DFT results

[HSE06 hybrid DFT] BaNi2V2O8 in R-3, (01-12) surface, ending in O over Ni, from the bulk band edges: ionization potential = 7.46 eV
[r2SCAN meta-GGA] Rb2Ga2O(BO3)2 in P21/c, (010) surface, ending in O over 2 O, from the bulk band edges: ionization potential = 6.72 eV